| crystal | system | method | result |
|---|---|---|---|
| saddle point for N migration into the W(100) surface | θ_N = 1.2 atoms/nm², between the lowest energy minima in the depth ranges 0–2.15 Å and 2.15–4.3 Å | rev-vdW-DF2 | vibrational frequency of N in the fixed host (lower of two modes across the path) 551 cm⁻¹; vibrational frequency of N in the fixed host (higher of two modes across the path) 762 cm⁻¹ |
| subsurface N_i in PtSi(011) (Si termination) | cell convention b < a < c, N, 1.3 nm⁻², most stable site located 2.37–4.73 Å under the surface | rev-vdW-DF2 | vibrational frequency of N in the fixed host (lowest of three modes) 466 cm⁻¹; vibrational frequency of N in the fixed host (middle of three modes) 606 cm⁻¹; vibrational frequency of N in the fixed host (highest of three modes) 741 cm⁻¹ |
| subsurface interstitial N under the Si-terminated MnP-type RhSi(011) surface | lattice axes b < a < c, N coverage 5.1 nm⁻² (4 atoms per cell), most weakly bound adatom in its most stable site up to 2.15 Å deep, other adatoms remaining on the surface | rev-vdW-DF2 | vibrational frequency of N in the fixed host (lowest of three modes) 368 cm⁻¹; vibrational frequency of N in the fixed host (middle of three modes) 572 cm⁻¹; vibrational frequency of N in the fixed host (highest of three modes) 727 cm⁻¹ |
| nitrogen atom adsorbed on the (100) surface of molybdenum | 4 N* per cell, areal density 5.0 nm⁻², weakest-binding N at its minimum-energy site, other N* staying adsorbed | rev-vdW-DF2 | vibrational frequency of N in the fixed host (lowest of three modes) 241 cm⁻¹; vibrational frequency of N in the fixed host (middle of three modes) 390 cm⁻¹; vibrational frequency of N in the fixed host (highest of three modes) 500 cm⁻¹ |